DFT results

At the r²SCAN level, Ga3NiIr2Ti3(10-10) surface (P-62m, #189) (18.4-Å-thick slab) shows a DOS within ~0.2 eV of EF of 0.497 states/eV per atom. At the HISS+SOC level, Ga3Ba(10-11) surface (P6_3/mmc, #194) (3.6-Å-thick slab) (remark: doubtful: this k-mesh is coarse for a metal) shows an EA of 3.60 eV. According to N12, MoTa2Ti6 (P-3, #147) (remark: doubtful: it includes the strain energy of another functional's geometry) has a ΔEf of 0.03 eV/atom. According to r²SCAN, AuPdCa2 (Fm-3m, #225) has a V/N of 22.5 Å³/atom. According to HSE06, vanadium replacing germanium in thortveitite-type scandium pyrogermanate (C2/m, #12) (V doping level: 12.5%) has an a of 6.502 Å, a cell length b of 8.753 Å, a unit cell dimension c of 4.936 Å, an average of the 4 shortest interatomic distances from the doping site of 1.795 Å and a relative change in volume per atom of 0.116 %. At the r²SCAN-L level, RhCuF6 (R-3, #148) shows a largest atomic spin magnetic moment of 0.884 μ_B. According to PET-OMAD-S (machine-learned potential), Cl_S (5-fold site) in AgLaBaS3 (Cmcm, #63) (1 in every 18 substituted) has an energy of substitution of -0.19 eV. According to LDA, Ni_Zn in AlZn2Te4 (P-42m, #111) (1 in every 8 substituted) has a DOS within ~0.4 eV of EF of 0.506 states/eV per atom.